First-principles data

We ran r²SCAN on LaHfSn3 [P63/mmc] and found that its volume is 27.2 Å³ per atom.

We ran r²SCAN on FeNi$_3$Cu [P2$_1$/m, #11] and found that its volume is 10.9 Å³ per atom.

When SrLa3Ge8 [P-4m2] is calculated with r²SCAN, the volume is 24.4 Å³ per atom.

When SrLaCuGaO$_5$ [Cm, #8] is calculated with r2SCAN+U, the volume is 13.6 Å³ per atom.

When Rb$_2$Zn$_2$Te$_3$ [C2/m, #12] is calculated with r2SCAN+rVV10, the volume is 35.3 Å³ per atom.

When TlPr(SeO$_3$)$_2$ [C2/c, #15] is calculated with r²SCAN, the volume is 17.4 Å³ per atom.

When La$_2$Mo$_2$C$_3$ [P2$_1$/c, #14] is calculated with r²SCAN, the volume is 16.4 Å³ per atom.

When BaLaPd$_2$P$_2$ [P-3m1, #164] is calculated with r²SCAN, the volume is 22.8 Å³ per atom.

We ran r²SCAN on CaAlGe2 [P-3m1] and found that its volume is 22.0 Å³ per atom.

We ran r²SCAN on Sr$_2$AgSi$_3$ [Fddd, #70] and found that its volume is 23.9 Å³ per atom.

When MgMn$_2$Fe$_2$(PO$_4$)$_4$ [P1, #1] is calculated with r2SCAN+U, the volume is 11.7 Å³ per atom.

We ran r2SCAN+rVV10 on La$_8$Bi$_3$As$_3$ [C2, #5] and found that its volume is 30.8 Å³ per atom.